Simulation summary

formula; space group; case; functional; remark; result; experimental value
Ca2YBiO6; R3; -; r2SCAN; -; formation energy -2.67 eV atom⁻¹; -
NiPt₂Zn; P4/mmm; -; r2SCAN; -; formation energy -0.36 eV atom⁻¹; -
perovskite YGaO₃; Pnma; -; HSE06; -; "electron complexity factor (HSE06) 1; HSE06 conduction-band effective mass in the light-mass direction 0.41 m₀; effective mass m* of electrons along the axis of largest mass from the HSE06 hybrid functional 0.51 m₀; minimum same-k energy spacing from the lowest conduction band to the next near the conduction band minimum in HSE06 1.85 eV; assured electron complexity factor (HSE06) 1; assured HSE06 electron DOS effective mass 0.45 m₀"; -
rock-salt TiN; Fm-3m; -; r2SCAN; -; "ρ 5.42 g/cm^3; ΔE vs. competing phases -67 meV/atom; cohesive energy per atom 6.68 eV atom⁻¹; density of states at the Fermi energy 0.41 per eV per atom"; density 5.4 g/cm³ (cubic, 293 K), cohesive energy 6.7 eV per atom (rock-salt)
(110) La₃Si₆N₁₁ surface; P4bm; -; r2SCAN+rVV10; a learned potential puts a cut that couldn't be used 0.34 J/m² lower; "electron affinity (semilocal DFT) 0.10 eV; semilocal IP 3.53 eV"; -
(001) Co₁₃Ni₂ surface; P-1; -; r2SCAN; -; surface energy 2.40 J/m2; -
Hf2B3; Cmcm; (010) surface; r2SCAN+rVV10; -; electron work function 4.08 eV; -
LiSr2Ge3; Pnnm; (010) surface; RPBE; -; "RPBE ΔE_ads(*H) 0.238 eV; *CO adsorption energy ΔE from RPBE -0.40 eV; RPBE-calculated ΔE_ads(H) − ΔE_ads(CO) 0.63 eV"; -
NaTaN₂; R-3m; -; r2SCAN+rVV10; -; formation energy -1.16 eV atom⁻¹; -
bcc Cr; -; -; r2SCAN; -; bulk elastic modulus 108 GPa; bulk modulus 160 GPa (298 K)
Ti₆IrGa; Pm-3; -; r2SCAN; -; magnetic moment 0.46 Bohr magnetons per atom; -
CaSn2F6; P21/c; -; r2SCAN+rVV10; -; magnetic moment 0.00 Bohr magnetons per atom; -
LaPt2Al2; I4/mmm; (001) surface, slab: large; BEEF-vdW, on RPBE's structures; -; BEEF-vdW-computed energy of adsorption for CO -1.23 eV; -
(001) Ti₂ZnN surface; Cmcm; -; r2SCAN; -; surface energy 1.80 J/m2; -
Zn₅In₂S₈; I-4m2; -; r2SCAN; -; "hydrogenic donor binding energy 34.4 meV; donor Bohr radius 22.3 Å; static relative permittivity ε_r screening a point charge 9.4"; -
CrB-type YSi; -; -; RPA on RPBE's orbitals, for r2SCAN's lowest face; -; surface energy in the random phase approximation 1.31 J/m2; -
Pt₃Cu₄; R-3; -; r2SCAN; -; magnetic moment 0.00 Bohr magnetons per atom; -
Sr₃IrO₆; P2₁/c; -; r2SCAN; -; formation energy -2.29 eV atom⁻¹; -
Ag₂Zn(CO₃)₂; R-3; -; HSE06; -; volume 11.4 A^3/atom; -
Ti₂PSe₂; R-3m; -; r2SCAN+rVV10; -; exfoliation energy 24.5 meV/Å^2; -
Ce₂OsSi; R3m; -; r2SCAN; -; "largest site-resolved magnetic moment 0.32 μ_B; saturation magnetization 0.00 T; lowest energy among non-FM spin configurations, referenced to FM -2 meV per magnetic atom"; -
ErMn₂O₅; Pbam; -; HSE06; 4f levels left out; computed smallest direct band-gap energy E_g,dir 3.20 eV; -
SrYF5; C2/c; -; r2SCAN; -; "ρ 4.74 g/cm^3; ΔE vs. competing phases 16 meV/atom; cohesive energy per atom 5.86 eV atom⁻¹"; -
Sc₁₆MnAl₄₇; I4/mmm; -; r2SCAN; -; "largest site-resolved magnetic moment 3.82 μ_B; saturation magnetization 0.04 T; Fermi-level spin polarization magnitude 9 %; lowest energy among non-FM spin configurations, referenced to FM 12 meV per magnetic atom"; -